Calculated properties

Calculations on the band of the antisymmetric C-H stretch of CH3 bonded to In and Mo (one mode per cell) at the reacting site after the step InMe3 → InMe2* + Me* on bare Mo(110) surface (1.1 nm² cell) with r²SCAN+rVV10 (remark: the product may have lower forms) yield an average length of the stretching bonds of 1.093 Å and a Cartesian IFC between the bonded atoms in the bond direction of 30.4 eV/Å².
With r²SCAN+rVV10, we obtain for the band of the antisymmetric C-H stretch of CH3 bonded to N (the lower in wavenumber of 2 such; 2 modes per cell) at the reacting site after the step N-Hf(NH2)(NMe2)2* + NH3 → N-Hf(NH2)2(NMe2)* + HNMe2 (earlier: Hf(NMe2)4 binds at N-H and loses NMe2 as HNMe2, then NH3 replaces the grafted group's NMe2 with NH2, releasing HNMe2) on β-Si3N4(0001) surface terminated with 6.0 NH2 and 6.0 NH per nm² (1.5 nm² cell) (remark: the product may have lower forms) an average length of the stretching bonds of 1.103 Å and a Cartesian IFC between the bonded atoms in the bond direction of 26.6 eV/Å².